Within r²SCAN+rVV10, Ba-substituted polar orthorhombic Hf0.5Zr0.5O2 with Ba on 3.12% of cation sites and 1.56% of the O sites vacant to compensate it ((111) epitaxial film, 0% biaxial strain, alloy modeled by one Zr16Hf15BaO63 SQS) (remark: not checked against measurements) is found to have a mean static relative permittivity at constant strain of 23.2, an ε_⊥ (static, normal to the film plane, fixed strain) of 23.3, a ⟨ε_∞⟩ of 4.88, a long-axis (a) static dielectric constant, strain-clamped of 20.5, a static dielectric tensor component ε_22 at constant strain of 24.3 and a static dielectric constant along the polar c axis at fixed strain of 24.9.
atomic Cl adsorbed on Co/Si-terminated CoSi(100) precovered with 10.2 O per nm² (1.17 nm² cell) was studied in rev-vdW-DF2 (remark: the surface itself rearranges; the layer rearranges into a lower form than its reference; the layer has a lower arrangement that the search missed; may include a further rebuilding of the surface), where its nearest surface Si distance from adsorbate Cl equals 2.06 Å.
a two-atom system of uncharged Y and Bi in free space (lowest electronic state found, head-on collision, vs. center-of-mass energy) was studied in scalar-relativistic ωB97M-V (remark: not checked against measurements), where its minimum interatomic separation R_min in a collision at 300 eV equals 0.999 Å, its minimum interatomic separation R_min in a collision at 1000 eV equals 0.742 Å and its minimum interatomic separation R_min in a collision at 3000 eV equals 0.537 Å.
One He atom in amorphous SiO2 (OH/Si = 1/6, modeled as Si36O75H6) (at the transition state in the bottleneck of one simulation cell, within a ring of 7 Si and 7 O, centered 2.19 Å from the nearest atom of the unperturbed glass, shortest contact He···O 2.42 Å) was studied in r²SCAN+rVV10 (remark: the glass is a bond-switching model), where its Bader topological charge of He equals -0.02 e, its max. glass-atom displacement equals 0.25 Å and its strain energy E_strain of the host glass equals 0.05 eV.
Within DFT-r2SCAN, an In atom (neighbours O at 2.05, 2.07, 2.16 and 2.18 Å; nearest metal Ga at 3.03 Å; 2.17 Å from the defect) at an O vacancy (charge +1; the missing O was bonded to 1 In, 1 Ga and 1 Zn; nearest metals Ga at 1.7 Å, Zn at 2.1 Å, In at 2.2 Å, Zn at 2.8 Å and Zn at 3.0 Å) in InGaZnO4 in the amorphous phase (remark: a learned potential made the glass; this form is never the stable one in HSE06) is found to have a s-projected atomic spin population (PAW sphere) of 0.011 electrons, a p component of the local spin magnetization in the PAW sphere of 0.014 electrons and an atomic d spin population ρ_d within the PAW radius of 0.008 electrons.
the reaction RuH(PF2)2* → RuH(PF2)* + PF2* on Ru(0001) was studied in rev-vdW-DF2 (remark: this method missed its lab check; an earlier saddle may be higher), where its reaction barrier measured from the adsorbed reactant equals 0.47 eV.
a two-atom system of uncharged Be and Ba in free space (lowest-lying state found, unrestricted orbitals) was studied in scalar-relativistic r²SCAN, where its excess of α over β electrons at an interatomic distance of 2 Å equals 2, its excess of α over β electrons at an interatomic distance of 2.2 Å equals 2, its excess of α over β electrons at an interatomic distance of 2.4 Å equals 2 and its excess of α over β electrons at an interatomic distance of 2.6 Å equals 2.
Within r²SCAN with HSE06 band edges, a substitutional Pd impurity at the Si site in GeSi3 in #115 (ordered alloy, 1c site with 4 Si nearest neighbors at an average distance of 2.36 Å) (remark: a charge may not be stable; this method missed its lab check) is found to have a highest stable charge state of 2 e.
The H-F pair (H_i–F_O) in rhombohedral perovskite LaAlO3 (charge-state-specific ground-state geometry) was studied in DFT-r2SCAN (remark: rough, as the host's stress is far from linear; not checked against measurements), where its V_rel (q = 0) equals 8.6 Å³, its slope of the defect formation energy versus biaxial strain in the (001) plane (tensile positive) for charge state 0 equals -209 meV/%, its minimum ∂E_form/∂ε over orientations, uniaxial tension along [100] with lateral relaxation, charge state 0 equals -233 meV/% and its strain derivative of the defect formation energy for uniaxial stress along [100] (tensile strain positive), charge state 0, maximum over defect orientations equals 64 meV/%.
Within DFT (LDA), charge-compensated Ba-doped tetragonal ZrO2 (P42/nmc) with Ba on 3.12% of cation sites and vacancies on 1.56% of O sites (epitaxial constraint: polar phase (001), biaxial strain -3%, orientation of lowest energy for this phase, 1 SQS, Zr31BaO63) (remark: not checked against measurements) is found to have a ⟨ε_∞⟩ of 5.54.
the surface reaction AlH(CH3)F_ads → AlHF_ads + CH3_ads on Al3Ta(110), Al termination was studied in rev-vdW-DF2 (remark: this method puts whole depositions too far uphill), where its reaction energy relative to isolated adsorbed species, without coadsorbate interactions equals 0.76 eV.
interstitial H at the coincidence interface of Al-terminated θ-CuAl2(001) with Ti(0001) (interfacial solute density of one atom per 1.08 nm², 3:15 surface cells in coincidence at 15°, titanium layer strained by 0.1% and -3.6%) was studied in DFT-PBEsol (remark: not checked against measurements; an idealized interface, with no sites tried inside the Ti; the partner has distorted; the interface was relaxed in a higher electronic state), where its segregation energy for the energetically preferred site, interstitial solute in bulk CuAl2 as reference (negative = stable segregation) equals -1.19 eV.